Simulation summary

We ran DFT (PBEsol) on a Cs₂CaI₄(100) slab (I4/mmm) (15.1 Å film) and found that its γ_surf is 0.11 J/m².

When the (11-20) surface of NiAuIn2 (P-3m1) (8.3 Å film) is calculated with r2SCAN+SOC (remark: doubtful: it includes the strain energy of another functional's geometry), the γ_surf is 0.96 J/m².

We ran SOGGA on a ZnAl(110) slab (P4/mmm) (11.9 Å film) (remark: doubtful: it includes the strain energy of another functional's geometry) and found that its γ_surf is 1.20 J/m².

When a La₂InGe(010) slab (Amm2) (13.9 Å film) is calculated with PET-OMat-S (machine-learned potential), the γ_surf is 0.88 J/m².

When the (100) surface of CaRhSi (P4/nmm) (6.1 Å film) is calculated with rev-vdW-DF2 (remark: doubtful: it includes the strain energy of another functional's geometry), the γ_surf is 1.37 J/m².

When a Ti₃Zn₂Ga(110) slab (P4/mmm) (4.0 Å film) is calculated with DFT (r2SCAN), the γ_surf is 1.75 J/m².

We ran MACE-MPA-0 (machine-learned potential) on an AgCu₂(11-20) slab (P3₁12) (8.4 Å film) and found that its γ_surf is 1.09 J/m².

When the (10-10) surface of Mg3Rh2NiIn3 (P-62m) (6.5 Å film) is calculated with DFT (r2SCAN), the γ_surf is 1.33 J/m².

We ran PET-MAD-S 1.6 (machine-learned potential) on a HfZrSn₂S₈(100) slab (I-4m2) (8.3 Å film) and found that its γ_surf is 0.30 J/m².

We ran PET-OMat-S (machine-learned potential) on a BaAuSn(100) slab (Imm2) (4.9 Å film) and found that its γ_surf is 0.48 J/m².

When a Ti₂GaC(11-20) slab (R3m) (9.1 Å film) is calculated with DFT (PBEsol), the γ_surf is 2.53 J/m².

When a Zr₆CO₂(10-10) slab (P-31m) (4.9 Å film) is calculated with r2SCAN+rVV10 (remark: doubtful: it includes the strain energy of another functional's geometry), the γ_surf is 1.87 J/m².

We ran DFT (PBEsol) on a Li₂BaSrSb₂(11-20) slab (P-3m1) (9.7 Å film) and found that its γ_surf is 0.62 J/m².

When a Sr₂Rh(110) slab (Fm-3m) (10.2 Å film) is calculated with r2SCAN+D3(BJ), the γ_surf is 0.74 J/m².

We ran DFT (r2SCAN) on a ZrCoGe(001) slab (P4/nmm) (12.8 Å film) (remark: doubtful: it includes the strain energy of another functional's geometry) and found that its γ_surf is 1.44 J/m².

We ran DFT (PBEsol) on the (11-20) surface of SrIr2CuGa4 (R-3m) (10.6 Å film) and found that its γ_surf is 1.13 J/m².

We ran r2SCAN+SOC on the (110) surface of Y2CuGa (Fm-3m) (7.4 Å film) and found that its γ_surf is 1.15 J/m².

We ran DFT (LDA) on a LaZnNiGe₂(100) slab (I-4m2) (6.2 Å film) (remark: doubtful: it includes the strain energy of another functional's geometry) and found that its γ_surf is 1.49 J/m².

When a BaMgAsF(100) slab (P4/nmm) (10.9 Å film) is calculated with DFT (r2SCAN), the γ_surf is 0.82 J/m².

We ran PBEsol+U on an AgCuF₆(11-20) slab (R-3) (10.5 Å film) (remark: doubtful: it includes the strain energy of another functional's geometry) and found that its γ_surf is 0.39 J/m².

When a RhPd₄Ni₄(110) slab (I4/mmm) (11.2 Å film) is calculated with DFT (PBEsol), the γ_surf is 1.94 J/m².

When a Zn₂In₃(100) slab (P4/mbm) (14.4 Å film) is calculated with DFT (LDA), the γ_surf is 0.81 J/m².

When a HfNbSn(001) slab (I4/mmm) (7.6 Å film) is calculated with r2SCAN+rVV10 (remark: doubtful: it includes the strain energy of another functional's geometry), the γ_surf is 1.35 J/m².

When the (001) surface of Pt5P2 (C2/c) (7.3 Å film) is calculated with DFT (r2SCAN), the γ_surf is 1.37 J/m².

We ran DFT (LDA) on a Ru₄NiSi₅(100) slab (C2/m) (11.7 Å film) (remark: doubtful: it includes the strain energy of another functional's geometry) and found that its γ_surf is 1.96 J/m².

When a Ti₂ZnAl(110) slab (P4/mmm) (7.9 Å film) is calculated with DFT (LDA) (remark: doubtful: it includes the strain energy of another functional's geometry), the γ_surf is 2.17 J/m².

We ran DFT (r2SCAN) on the (110) surface of FeCo4Ni8 (C2/m) (9.5 Å film) and found that its γ_surf is 2.71 J/m².

We ran HSE12s on a MgVO₃(010) slab (Cmcm) (15.2 Å film) (remark: doubtful: it includes the strain energy of another functional's geometry) and found that its γ_surf is 0.84 J/m².

We ran PET-OMAD-S (machine-learned potential) on a Ca₂Cu₂Sn(010) slab (C2/c) (11.2 Å film) and found that its γ_surf is 0.78 J/m².

When the (11-20) surface of La4N2O (R-3m) (7.2 Å film) is calculated with MACE-MPA-0 (machine-learned potential), the γ_surf is 0.70 J/m².

When a TaNb₄Ge₃(101) slab (I4/mcm) (9.1 Å film) is calculated with DFT (PBEsol), the γ_surf is 2.11 J/m².

We ran HSE12 on a ScAgCuIn(110) slab (F-43m) (11.5 Å film) (remark: doubtful: it includes the strain energy of another functional's geometry) and found that its γ_surf is 1.29 J/m².